DFT results

PET-OMat-S (machine-learned potential) gives Cu₂Pt₃Ba (P6/mmm, No. 191) a ΔH_f of -0.49 eV/atom.
r2SCAN+rVV10 predicts that ordered CdS₀.₈₇₅Se₀.₁₂₅ (P3m1, No. 156) has a computed minimum direct band gap of 1.194 eV.
r2SCAN+D3(BJ)+SOC gives Zn₂Cd₂SSe₃ (R3m, No. 160) a ΔH_f of -0.77 eV/atom.
r2SCAN+rVV10 gives platinum monoboride (C2/m, No. 12) an electronic DOS in a window of about ±0.4 eV centered on the Fermi energy of 0.255 states/eV per atom.
PET-MAD-S 1.6 (machine-learned potential) gives Cu₂ZnAu₆ (P-1, No. 2) a G_Hill of 26.91 GPa, a Young's modulus (Voigt–Reuss–Hill average) of 75.14 GPa, a maximum zone-centre phonon frequency ω_max of the modelled cell of 175.6 cm^-1, a Poisson's ratio (Hill) of 0.396, a longitudinal acoustic velocity (polycrystalline average) of 3.139 km/s and an aggregate shear-wave velocity V_S of 1.301 km/s.
r²SCAN predicts that Al₃Fe₄Si (P4/mmm, No. 123) (remark: doubtful: it relaxed to a cell whose proportions differ from the given one's by over 8%) has a bulk modulus of 162 GPa.
optB88-vdW gives B2Al4AsSb5 (P3m1) a cell volume per atom of 25.4 Å³/atom.
HSE06 gives Ga₅InPAs₅ (Pmm2, No. 25) (remark: doubtful: it includes the strain energy of another functional's geometry) a ΔH_f of -0.43 eV/atom.
HSE06 predicts that Ni₆Zr₂HfSc₃ (C2/m, No. 12) (+2% biaxial strain in the (001) plane) has a computed VBM–CBM gap of 0.00 eV.
vdW-DF-cx gives Sn₈AgIn (C222, No. 21) an electronic DOS in a window of about ±0.2 eV centered on the Fermi energy of 0.490 states/eV per atom.
WC predicts that Sr2Mg2SiGe (P4mm) (remark: doubtful: it includes the strain energy of another functional's geometry) has a ΔH_f of -0.50 eV/atom.
MS-B86bl predicts that Al₆TaTi (C2/m, No. 12) (remark: doubtful: it includes the strain energy of another functional's geometry) has a ΔH_f of -0.36 eV/atom.
HSE06 predicts that Nb₃ZrC₂N₂ (P3m1, No. 156) (on the lattice of TaNb3C2N2) has a computed VBM–CBM gap of 0.00 eV.
LDA gives GaIn₂N₃ (P-3m1, No. 164) (+1.5% uniaxial strain along [0001]) an elastic strain energy of 2.649 meV/atom and a σ (uniaxial, tension positive) of 5.520 GPa.
LDA predicts that InRu₃Ti₄ (P4/mmm, No. 123) has an electronic DOS in a window of about ±0.2 eV centered on the Fermi energy of 0.532 states/eV per atom.
HSE06 gives AlGa₂Ir₃ (P4/mmm, No. 123) (+1.5% biaxial strain in the (001) plane) an elastic strain energy of 7.748 meV/atom and an average in-plane stress (tensile positive) of 6.120 GPa.
HSE06 gives ZrGe₅O₃ (P31m, No. 157) a computed VBM–CBM gap of 0.00 eV.
HSE06 gives Sn₂AgNi₅ (Amm2, No. 38) a computed VBM–CBM gap of 0.00 eV.
SG4 gives Zn₄Hg₂S₃Te₃ (P3m1, No. 156) a lowest optical-branch frequency at the BZ center (negative for an imaginary mode) of 11.19 cm^-1.
r²SCAN gives GaRhCa₂N (P4/mmm, No. 123) a ΔH_f of -0.62 eV/atom.
r²SCAN gives PdAuAgSn (I-4m2) a density of 12.38 g cm⁻³, a mean nearest-neighbour (NN) spacing of 2.857 Å, an a of 4.459 Å, a lattice constant c of 7.148 Å and a Sn-site bond length averaged over the 12 nearest neighbours of 2.956 Å.
r²SCAN gives Cd₄SSeTe₂ (R3m, No. 160) (at 3 GPa) an electronic DOS in a window of about ±0.2 eV centered on the Fermi energy of 0.180 states/eV per atom.
r2SCAN+D3(BJ) predicts that bismuth selenobromide (P2₁/m, No. 11) (+3.38% shear strain between [010] and [100]) has a lowest optical-branch frequency at the BZ center (negative for an imaginary mode) of 29.21 cm^-1.
SevenNet-l3i5 (machine-learned potential) gives MgKRbGeO₄ (I-4, No. 82) a C44 of 18.87 GPa, a maximum zone-centre phonon frequency ω_max of the modelled cell of 752.6 cm^-1, an E_mix (ref. K₂MgGeO₄ and Rb₂MgGeO₄, both I-4) of 9.876 meV/atom, a Poisson's ratio (Hill) of 0.343, a longitudinal acoustic velocity (polycrystalline average) of 4.763 km/s and an aggregate shear-wave velocity V_S of 2.330 km/s.